When Hf substituting for Ni in O1-NiO2 (space group P-3m1) (1 in 9) is calculated with PBEsol+DMFT, the largest persistent d-electron local moment in the paramagnet is 0.036 Bohr magnetons and the maximum equal-time d-shell moment is 1.198 Bohr magnetons. When MnZn2WO6 (space group No. 146) is calculated with PBEsol+DMFT (remark: not the ground state), the largest persistent d-electron local moment in the paramagnet is 4.812 Bohr magnetons and the maximum equal-time d-shell moment is 4.831 Bohr magnetons.